Calculated properties

- clean (0001) surface of ruthenium, band of the symmetric Ru-O stretch of O bonded to three Ru (one mode per cell) at the reacting site after the step OMe* → O* + CH3* (earlier: OMe is adsorbed alone), A_cell = 1.0 nm²: PBEsol (remark: not checked against measurements; the product may have lower forms) infrared intensity (per cell, field normal to the surface) 2.9 km/mol
- amorphous Si3N4 with 4.3 NH2 and 4.3 NH per nm², band of the rock of NH2 bonded to Si (the lower in wavenumber of 2 such; one mode per cell) at the reacting site after the step N-H* + HfCl4 → N-HfCl3* + HCl, 1.2 nm² cell: r2SCAN+rVV10 (remark: not checked against measurements; one small patch, and a learned potential made the glass; the product may have lower forms) infrared intensity (per cell, field normal to the surface) 0.9 km/mol